DFT results

MgZn3Y2Si4 in Fmmm
functional: r²SCAN-L
remark: doubtful: the cell and its end members may not have kept one structure
ΔH_mix relative to Mg2YSi2 (P4/mmm) and Zn2YSi2 (P4/mmm): -0.615 meV/atom

MgZnYSi2 in Pmmm
functional: PET-MAD-S 1.6 (machine-learned potential)
remark: doubtful: the cell and its end members may not have kept one structure
ΔH_mix relative to Mg2YSi2 (P4/mmm) and Zn2YSi2 (P4/mmm): -21.71 meV/atom

ordered Mg1.5Zn0.5YSi2 in Fmmm
functional: r²SCAN
remark: doubtful: the cell and its end members may not have kept one structure
ΔH_mix relative to Mg2YSi2 (P4/mmm) and Zn2YSi2 (P4/mmm): 3.908 meV/atom